DFT results

crystal & case & method & remark & result \\
\hline
α-quartz SiO$_{2}$(10$\bar{1}$0) with 7.6 vicinal OH/nm² & surface O atom (bonded to H and Si, and to Al of the adsorbate; donating an H bond to O; level with the adsorbate-free surface's top heavy atom) beside intact adsorbed AlMe3, at a coverage of 0.76/nm² & HSE06 ΔSCF on r²SCAN+rVV10 geometries & its lab check passed, but had no case like this & O 1s binding energy (referenced to the vacuum level of the adsorbate-free surface, calibrated to one measured line) 538.87 eV; O 1s core-level shift with respect to the substrate line 0.78 eV \\
aminated monoclinic HfO2(001), with 3.8 bridging NH2 and 3.8 bridging OH per nm² & O atom (in C7H5CoO2; bonded to C, and to 2 Hf of the surface) of reacted CoCp(CO)2 (turned into C7H7CoNO2 (with NH2 from the slab, on Hf)), coverage 0.95 per nm² & HSE06 ΔSCF on r²SCAN+rVV10 geometries & its lab check passed, but had no case like this; the surface is metastable, as it has a lower form; other products may be lower; less sure, as electrons probably drifted into a level that the hole pulls down & O 1s binding energy (referenced to the vacuum level of the adsorbate-free surface, calibrated to one measured line) 536.35 eV; O 1s core-level shift with respect to the substrate line 1.65 eV \\
hydroxylated anatase TiO2(001), with 4.7 terminal OH per nm² & surface O atom (bonded to H and Ti, and to Hf of the adsorbate; 0.5 Å above the adsorbate-free surface's top heavy atom) beside intact adsorbed HfI4, coverage 0.78 per nm² & r²SCAN ΔSCF on r²SCAN+rVV10 geometries & its lab check passed, but had no case like this; the real surface's full reconstruction is left out & O 1s binding energy (referenced to the vacuum level of the adsorbate-free surface, calibrated to one measured line) 537.54 eV; O 1s core-level shift with respect to the substrate line 1.89 eV; O 1s core-level shift excluding final-state screening, relative to the same line of the substrate 0.73 eV; final-state component of the O 1s CLS (referenced to the substrate line) 1.16 eV \\
hydroxylated α-Al2O3(0001), with 15.3 bridging OH per nm² & O atom (in C4FeO4; bonded to C; 3.8 Å above the adsorbate-free surface's top heavy atom; one of 2 alike) of the adsorbed product of the step Fe(CO)5 → Fe(CO)4* + CO, coverage 0.73 per nm² & HSE06 ΔSCF on r²SCAN+rVV10 geometries & its lab check passed, but had no case like this; the product may have lower forms; less sure, as electrons probably drifted into a level that the hole pulls down & O 1s binding energy (referenced to the vacuum level of the adsorbate-free surface, calibrated to one measured line) 537.42 eV; O 1s core-level shift with respect to the substrate line 3.26 eV \\
hydroxylated monoclinic ZrO2(-111), with 4.5 bridging OH per nm² & surface O atom (bonded to H and Zr, and to Ta of the adsorbate; donating an H bond to O; 0.9 Å above the adsorbate-free surface's top heavy atom) beside reacted Ta(NMe2)5 (turned into C10H31N5Ta (with H from the slab, on O)), coverage 0.75 per nm² & HSE06 ΔSCF on r²SCAN+rVV10 geometries & its lab check passed, but had no case like this; other products may be lower & O 1s binding energy (referenced to the vacuum level of the adsorbate-free surface, calibrated to one measured line) 535.74 eV; O 1s core-level shift with respect to the substrate line 1.10 eV \\